DFT results

Calculations on F2 H1 Li1 [P63/mmc] with HSE yield a computed largest gap near E_F of 10.60 eV and a computed gap between the highest occupied and lowest unoccupied levels of 10.60 eV.